Calculated properties

compound; case; method; remark; total electron-impact ionization cross section Q_ion(10 eV) [Å²]; total electron-impact ionization cross section Q_ion(12 eV) [Å²]; total electron-impact ionization cross section Q_ion(15 eV) [Å²]; total electron-impact ionization cross section Q_ion(20 eV) [Å²]
gaseous TiH2Cl; name: chlorodihydridotitanium; binary-encounter-Bethe (BEB) theory on Hartree-Fock orbitals with an ωB97M-V threshold; not checked against measurements; 0.0742; 0.273; 1.36; 3.37